| compound | case | functional | remark | result |
|---|---|---|---|---|
| amorphous InGaZnO4 of low density (4.75 g/cm³) | O atom (bonded to 1 In and 2 Ga; 3.09 Å from the defect) at interstitial H (charge -1; as a hydroxyl; nearest metals Ga at 2.5 Å, Zn at 2.7 Å, In at 2.8 Å, In at 3.1 Å and In at 3.1 Å) | HSE06 on r2SCAN geometries | such values missed their lab check; a learned potential made the glass; metals trap two of the electrons, and in HSE06 such forms are almost never as stable as charge +1; includes a lasting rearrangement of the glass | electric quadrupole coupling constant C_Q of the O-17 nucleus 6.04 MHz |
| In-Ga-Zn oxide (amorphous, 1:3:2 metal atomic ratio) | O atom (bonded to 1 Ga and 2 Zn; 2.82 Å from the defect) at an O vacancy (charge 0; the missing O was bonded to 3 Ga; nearest metals Ga at 1.4 Å, Ga at 1.7 Å, Ga at 2.1 Å, Ga at 3.5 Å and Ga at 3.5 Å) | DFT-r2SCAN | such values missed their lab check; a learned potential made the glass | electric quadrupole coupling constant C_Q of the O-17 nucleus 5.58 MHz; quadrupolar asymmetry parameter η_Q 0.36 |